Simulation summary

Q: What does r²SCAN give for Rh3Pb2S2 [R-3m]?
A: The volumetric mass density is 9.794 g/cm3, the average nearest-neighbor distance ⟨dNN⟩ is 2.474 Å, the cell parameter a is 5.755 Å, the lattice constant c is 13.96 Å and the ⟨d⟩ from the S site to its 3 NNs is 2.316 Å.
In experiments on it, the density is 10.08 g/cm³ (rhombohedral, calculated from X-ray cell) and a = 5.73 Å (rhodplumsite).

Task: estimate the GGA-PBEsol result for vacancy-ordered double perovskite rubidium hexachlorostannate(IV) (-1.5% strain applied along the [110] axis).
Answer: volumetric mass density 3.259 g/cm3, average nearest-neighbor distance ⟨dNN⟩ 2.683 Å, shortest Cl nearest-neighbour distance 2.443 Å, distance from Cl to its farthest first-shell neighbor 2.449 Å and average strain perpendicular to the loading direction 0.392 %

Task: estimate the GGA-PBEsol result for Ba2SnPbO6 [P4/mmm].
Answer: volumetric mass density 7.776 g/cm3, average nearest-neighbor distance ⟨dNN⟩ 2.249 Å, cell parameter a 4.204 Å, lattice constant c 8.418 Å and ⟨d⟩ from the Sn site to its 4 NNs 2.068 Å

Task: estimate the PBE+D3(BJ) result for In2NP [P-6m2].
Answer: volumetric mass density 5.427 g/cm3, average nearest-neighbor distance ⟨dNN⟩ 2.325 Å, cell parameter a 4.027 Å, lattice constant c 5.984 Å and ⟨d⟩ from the In site to its 3 NNs 2.325 Å

Task: estimate the GGA-PBEsol result for KAgWCl6 [F-43m].
Answer: volumetric mass density 4.217 g/cm3, average nearest-neighbor distance ⟨dNN⟩ 2.561 Å, cell parameter a 9.495 Å and ⟨d⟩ from the Ag site to its 12 NNs 3.357 Å

Task: estimate the GGA-PBE result for FeBrCl [P4/nmm].
Answer: volumetric mass density 4.257 g/cm3, average nearest-neighbor distance ⟨dNN⟩ 2.775 Å, cell parameter a 4.558 Å, lattice constant c 6.427 Å and ⟨d⟩ from the Fe site to its 8 NNs 2.789 Å

Task: estimate the r²SCAN result for TiWO5 [I4mm].
Answer: volumetric mass density 4.244 g/cm3, average nearest-neighbor distance ⟨dNN⟩ 1.849 Å, cell parameter a 5.144 Å, lattice constant c 9.217 Å and ⟨d⟩ from the Ti site to its 5 NNs 1.887 Å

Task: estimate the GGA-PBE result for Nb3TaC4 [R-3m].
Answer: volumetric mass density 9.364 g/cm3, average nearest-neighbor distance ⟨dNN⟩ 2.237 Å, cell parameter a 3.169 Å, lattice constant c 31.05 Å and ⟨d⟩ from the Nb site to its 6 NNs 2.244 Å

Q: What does GGA-PBEsol give for HgZnOSe [P3m1]?
A: The volumetric mass density is 7.959 g/cm3, the average nearest-neighbor distance ⟨dNN⟩ is 2.234 Å, the cell parameter a is 3.581 Å, the lattice constant c is 6.781 Å and the ⟨d⟩ from the Se site to its 4 NNs is 2.598 Å.

Task: estimate the GGA-PBEsol result for TiNb2N3 [P-3m1].
Answer: volumetric mass density 7.574 g/cm3, average nearest-neighbor distance ⟨dNN⟩ 2.148 Å, cell parameter a 3.034 Å, lattice constant c 7.585 Å and ⟨d⟩ from the Ti site to its 6 NNs 2.113 Å

Q: What does r2SCAN+D3(BJ) give for ScHO2 [P21/m]?
A: The volumetric mass density is 3.619 g/cm3, the average nearest-neighbor distance ⟨dNN⟩ is 1.534 Å, the cell parameter a is 4.107 Å, the lattice constant b is 3.334 Å, the lattice constant c is 5.547 Å and the cell angle beta (conventional cell) is 109.7 degrees.
In experiments on ScHO2 (orthorhombic, Cmcm), the density is 3020 kg/m³.

Task: estimate the GGA-PBEsol result for TiTaMo2 [Pmmm].
Answer: volumetric mass density 11.02 g/cm3, average nearest-neighbor distance ⟨dNN⟩ 2.693 Å, cell parameter a 3.153 Å, lattice constant b 4.366 Å, lattice constant c 4.604 Å and ⟨d⟩ from the Mo site to its 8 NNs 2.741 Å

Q: What does PBE+D3(BJ) give for Bi7Br3 [C2/m]?
A: The volumetric mass density is 8.540 g/cm3, the average nearest-neighbor distance ⟨dNN⟩ is 2.997 Å, the cell parameter a is 17.72 Å, the lattice constant b is 5.102 Å, the lattice constant c is 7.502 Å and the cell angle beta (conventional cell) is 102.5 degrees.

Task: estimate the DFT-LDA result for HfTiWN3 [P3m1].
Answer: volumetric mass density 12.49 g/cm3, average nearest-neighbor distance ⟨dNN⟩ 2.142 Å, cell parameter a 3.042 Å, lattice constant c 7.500 Å and ⟨d⟩ from the W site to its 6 NNs 2.156 Å

Task: estimate the GGA-PBE result for Cs2AgInI6 [Fm-3m].
Answer: volumetric mass density 4.772 g/cm3, average nearest-neighbor distance ⟨dNN⟩ 3.242 Å, cell parameter a 12.03 Å and ⟨d⟩ from the I site to its 2 NNs 3.007 Å

Q: What does GGA-PBEsol give for CsAgFCl [P4/mmm]?
A: The volumetric mass density is 4.245 g/cm3, the average nearest-neighbor distance ⟨dNN⟩ is 2.564 Å, the cell parameter a is 4.745 Å, the lattice constant c is 5.128 Å and the ⟨d⟩ from the Ag site to its 6 NNs is 3.092 Å.